compound	symmetry	system	theory	remark	result
bilayer of a-Al$_{2}$O$_{3}$ on top of a-In$_{3}$GaZn$_{2}$O$_{8}$	-	Al atom (bonded to 5 O at 1.75 to 1.91 Å; 2.3 Å from the defect's centre; 5.3 Å into the amorphous Al2O3 from the interface) at interstitial H (charge +1; 3.6 Å into the amorphous Al2O3 from the interface) in a stack	DFT-HSE06	one small model of the interface; includes a wider rearrangement of the stack	aluminum partial atomic charge (IAO scheme, ground state) 1.34 e
Ga-Zn-O in the amorphous phase (Ga:Zn at. ratio 2:1)	-	O atom (bonded to 2 Ga and 1 Zn; 2.95 Å from the defect) at an O vacancy (charge +2; the missing O was bonded to 2 Ga and 1 Zn; nearest metals Zn at 2.6 Å, Zn at 3.0 Å, Ga at 3.1 Å, Ga at 3.2 Å and Ga at 3.6 Å)	HSE06 on r2SCAN geometries	such values missed their lab check; a learned potential made the glass	¹⁷O NMR quadrupolar coupling parameter C_Q -6.30 MHz
isolated Al adatom at a close-packed step edge of V(110)	-	-	r2SCAN+rVV10	this method missed its lab check on metal adatoms	adsorption energy at the step foot, relative to the free atom (negative = bound) -4.413 eV
single W adatom on a coherently strained Ir bilayer on a substrate of Rh(111)	-	-	transition-state theory on RPBE with PBEsol's prefactor	not checked against measurements; the added element's arrangement is assumed	single-path hopping rate in the most favorable direction at 25 °C 51 s⁻¹; single-path hopping rate in the most favorable direction at 100 °C 7400 s⁻¹; single-path hopping rate in the most favorable direction at 250 °C 2.2e+06 s⁻¹; single-path hopping rate in the most favorable direction at 400 °C 5e+07 s⁻¹
clean Si(001)-(2×1) whose top two atomic layers are Ge	-	reaction SiH3CH3(g) → SiH2CH3* + H* (dissociative adsorption) at the two atoms of one dimer (bare Ge and bare Ge), 2.36 nm² surface cell	r2SCAN+rVV10	-	ZPE shift of the forward reaction barrier, from the adsorbed state -0.04 eV; zero-point energy correction to the transition-state energy relative to the separated reactants -0.02 eV; change in zero-point energy on adsorption, before reaction 0.02 eV; zero-point vibrational energy (ZPVE) correction to the reaction energy of the product relative to the separated reactants 0.02 eV
low-cristobalite SiO$_{2}$(101) (single-silanol coverage: 4.9 nm⁻²)	-	band of the rock of CH3 bonded to Si (the highest in wavenumber of 3 such; 3 modes per cell) at the reacting site before the step O-SiMe3* + WF6 → O-WF5* + SiMe3F (earlier: SiMe3(NMe2) binds at O-H and loses NMe2 as HNMe2), cell area 1.6 nm²	r2SCAN+rVV10	such values missed their lab check in r2SCAN+rVV10	lowest harmonic frequency in the band 852 1/cm; max. harmonic freq. in the band 874 1/cm; harmonic frequency (E ⊥ surface) 874 1/cm; harmonic frequency for in-plane polarization 856 1/cm
one excess Mn atom in hydrogenated a-SiCN at 39 at.% H	-	q = 0, ensemble mean over amorphous models, lowest-energy site in each	PBEsol on r2SCAN geometries	not checked against measurements; the glass is a bond-switching model; the glass settled further in some cells	formation energy in the Mn-rich limit (bulk Mn reference) 2.09 eV; solution energy (atomic Mn reference) -2.46 eV
Ge(111)–Cl (one Cl per surface Ge) after uptake of 14.4 O per nm²	-	reaction O(g) → O(surface), 1.25 nm² surface cell	HSE06//r2SCAN+rVV10	r2SCAN+rVV10 missed its lab check on metals; a rebuilt layer, which a real surface needn't reach	mean reaction energy between zero coverage and this coverage -4.96 eV
rhodium silicide	Pnma, no. 62	substitutional Sn on the Si site	optB86b-vdW on r2SCAN geometries	not checked against measurements	Sn impurity formation energy, referenced to bulk Sn and bulk Si 1.37 eV
As dangling bond (backed by one Al, one Ga and one In) near the interface of Al$_{2}$O$_{3}$ on As-terminated In$_{0.5}$Ga$_{0.5}$As(001)	-	1.1 Å into the In0.5Ga0.5As from interface 1, the upper As-terminated (001) face of In0.5Ga0.5As against Al2O3, total charge 0, reaction: As-H + H2O → As-OH + H2	DFT-r2SCAN	one path at one site in one model; an end point may not be fully relaxed; may include a change elsewhere in the stack; more than one step, with one saddle converged; not checked against measurements	E$_{TS}$ − [E(neutral passivated site) + E(H$_{2}$O, gas)] 1.82 eV
wurtzite GaN	P63mc	Mn on Ga's site next to Sc on Ga's site, charge +2, spin 1, about Cs symmetry, nucleus: Ga with 4 N at 1.92 to 2.08 Å, 3.19 Å from the atom with the most spin	DFT-HSE06	-	⁶⁹Ga quadrupolar coupling constant C$_{Q}$ 35.9 MHz; η$_{EFG}$ 0.03; spin density integrated over the atom's Voronoi cell 0.007 electrons; l = 0 projected spin population in the atom's PAW sphere 0.003 electrons; p-projected spin magnetization within the atom's PAW sphere 0.005 electrons
amorphous Ga-Zn oxide (Ga:Zn = 1:5)	-	O atom (bonded to 2 Ga and 2 Zn; to 2 Ga and 1 Zn without the defect; 3.09 Å from the defect) at interstitial H (charge -1; as a hydroxyl; nearest metals Ga at 2.3 Å, Zn at 2.6 Å, Zn at 2.7 Å, Ga at 2.7 Å and Ga at 3.4 Å)	LAK on r2SCAN geometries	such values missed their lab check; a learned potential made the glass; metals trap two of the electrons, and in HSE06 such forms are almost never as stable as charge +1; the sign means little, as η is near 1	¹⁷O NMR quadrupolar coupling parameter C_Q 4.02 MHz